Formula  Symmetry  Method  Result
SrLa5Sb6  C2/m  r²SCAN+rVV10  mean Bader charge on strontium atoms 1.40 e; mean Bader charge on lanthanum atoms 1.60 e; mean Bader charge on antimony atoms -1.56 e
MgRh<sub>2</sub>Al<sub>2</sub>  P4/mbm  r²SCAN  mean Bader charge on magnesium atoms 1.58 e; mean Bader charge on rhodium atoms -2.56 e; mean Bader charge on aluminum atoms 1.76 e
EuBi2O4Cl  P4/mmm  r²SCAN  mean Bader charge on europium atoms 2.12 e; mean Bader charge on bismuth atoms 1.89 e; mean Bader charge on oxygen atoms -1.28 e; mean Bader charge on chlorine atoms -0.78 e
Ba<sub>2</sub>CuAl<sub>7</sub>  P-4m2  r²SCAN  mean Bader charge on barium atoms 1.14 e; mean Bader charge on copper atoms -0.86 e; mean Bader charge on aluminum atoms -0.20 e
Y<sub>4</sub>SbAs<sub>2</sub>Te  P2/m  r²SCAN+rVV10  mean Bader charge on yttrium atoms 1.76 e; mean Bader charge on antimony atoms -1.76 e; mean Bader charge on arsenic atoms -1.93 e; mean Bader charge on tellurium atoms -1.43 e
Hf<sub>2</sub>CoPdCu<sub>2</sub>Al<sub>2</sub>  P-4m2  r²SCAN  mean Bader charge on hafnium atoms 1.53 e; mean Bader charge on cobalt atoms -1.43 e; mean Bader charge on palladium atoms -1.84 e; mean Bader charge on copper atoms -1.00 e; mean Bader charge on aluminum atoms 1.10 e
Hf<sub>2</sub>Zr<sub>4</sub>Ti  C2/m  r²SCAN  mean Bader charge on hafnium atoms -0.24 e; mean Bader charge on zirconium atoms 0.09 e; mean Bader charge on titanium atoms 0.12 e
CaZn<sub>2</sub>P<sub>2</sub>  P-3m1  r²SCAN  mean Bader charge on calcium atoms 1.45 e; mean Bader charge on zinc atoms 0.64 e; mean Bader charge on phosphorus atoms -1.36 e
LaPdPt<sub>3</sub>B  P6/mmm  r²SCAN  mean Bader charge on lanthanum atoms 1.71 e; mean Bader charge on palladium atoms -0.30 e; mean Bader charge on platinum atoms -0.58 e; mean Bader charge on boron atoms 0.31 e
NaFeCl<sub>14</sub>  P1  r²SCAN+rVV10  mean Bader charge on sodium atoms 0.90 e; mean Bader charge on iron atoms 1.50 e; mean Bader charge on chlorine atoms -0.17 e
HoCoO<sub>3</sub>  Pnma  r²SCAN+U  mean Bader charge on holmium atoms 2.21 e; mean Bader charge on cobalt atoms 1.50 e; mean Bader charge on oxygen atoms -1.23 e
V<sub>12</sub>Cr  R-3m  r²SCAN  mean Bader charge on vanadium atoms 0.08 e; mean Bader charge on chromium atoms -0.93 e